Crystal & System & Functional & Remark & Result \\
\hline
a-InGaZnO (In:Ga:Zn = 3:1:2) & O atom (bonded to 3 Ga; 3.16 Å from the defect) at an O vacancy with one H 3.6 Å away (charge -1; as H on metal; the missing O was bonded to 3 In and 1 Ga; the metals nearest to the vacant site are Zn at 1.5 Å, Ga at 1.6 Å, In at 2.5 Å, Zn at 2.8 Å and Zn at 3.5 Å) & HSE06 on r2SCAN geometries & such values missed their lab check; a learned potential made the glass; it may ionize in a larger cell; metals trap two of the electrons, and in HSE06 such forms are almost never as stable as charge +1 & nuclear quadrupole coupling constant C_Q of ¹⁷O 5.48 MHz \\
amorphous SiOC (9 at.% C, no H, modeled as Si$_{42}$C$_{10}$O$_{64}$) & reaction Si-O + HBr → Si-Br + H-O of one molecule with one Si-O bond, a single typical 1.67 Å bond between the attacked Si (bound to 3 O, 1 C) and the leaving O (bound to 2 Si, bond angle 131°) & r2SCAN+rVV10 & this method missed its lab check on reaction energies; the glass is a bond-switching model & net reaction energy E$_{rxn}$ (reference: molecule in vacuum and empty glass matrix, negative values favorable) 1.08 eV \\
antipolar orthorhombic (Pbca) Hf0.5Zr0.5O2 with Y on 6.25% of the cation sites and Ta on 6.25% of the cation sites & clamped to the polar phase's (001) plane at +2% biaxial strain, in its own lowest orientation, one quasi-random Hf14Zr14Y2Ta2O64 cell & r²SCAN & not checked against measurements & pseudocubic short-axis length 4.957 Å; second-longest pseudocubic lattice parameter 5.162 Å; largest of the three pseudocubic cell lengths 5.378 Å \\
amorphous InGaO_x (In/Ga = 1/1) & In atom (bonded to 6 O; 3.74 Å from the defect) at an O vacancy (charge 0; the missing O was bonded to 3 In and 1 Ga; nearest metals In at 1.6 Å, In at 2.0 Å, Ga at 2.4 Å, In at 2.4 Å and In at 3.7 Å) & r²SCAN & such values missed their lab check, which had only other elements; a learned potential made the glass & ¹¹⁵In C_Q 325 MHz; electric-field-gradient (EFG) asymmetry η 0.65 \\
reconstructed clean monoclinic HfO$_{2}$(001) after O → 2 F replacement at a density of 11.4 per nm² & recoil ejection of HfF from the surface, one trajectory at a recoil energy of 20.23 eV, collective outward-normal kick to HfF including bridging ligands, 2 Hf-O, 4 Hf-F and 1 F-Hf surface bonds, Hf 1.22 Å below the highest atom, 1.06 nm² cell, 0 K, departing species defined as the kicked atoms and any ligands hanging on them, excluding any that split off & r2SCAN molecular dynamics & may be off, as the trajectory didn't conserve energy well & upward displacement of the departing fragment at t = 349.18 fs 6.51 Å; upward displacement of the departing fragment at t = 391.96 fs 7.01 Å \\
SiO$_{2}$(101) (α-cristobalite, 4.9 NH$_{2}$ nm⁻²) & O atom (in O2; bonded to O; accepting an H bond from N) of reacted O3 (split into H2NO (with NH2 from the slab, with no bond to the surface) and O2 (on Si)), surface coverage 0.61 nm⁻² & HSE06 ΔSCF on r2SCAN+rVV10 geometries & not checked against measurements; one of several forms of this termination; the surface is metastable, as it has a lower form; other products may be lower; less sure, as electrons probably drifted into a level that the hole pulls down & ΔBE(O 1s) relative to the O atom bonded to 2 O atoms in O$_{3}$(g) -10.85 eV \\
one Sr atom on free-standing monolayer 1H-MoSe2 with one Mo vacancy & - & RPBE on r2SCAN+rVV10 geometries & the same calculation in r2SCAN+rVV10 missed its lab check & depth of the deepest binding site below the free-atom energy (positive if bound) 3.61 eV; energy at the penetration transition state, referenced to the free atom -2.20 eV; most favorable site energy, adatom on the perfect sheet as reference -3.20 eV; ΔE$_{TS}$ for passing through the sheet (ref. adatom on pristine sheet) -1.79 eV \\
(2×2)-O/Ru(0001) (0.25 ML, hcp hollow) & C atom (bonded to 3 C and N; one of 2 alike) of intact adsorbed Mo(NtBu)2(NMe2)2, surface coverage 0.57 nm⁻² & PBEsol ΔSCF on r2SCAN+rVV10 geometries & its lab check passed, but had no case like this & BE(C 1s) relative to the Fermi edge with single-line experimental calibration 285.80 eV \\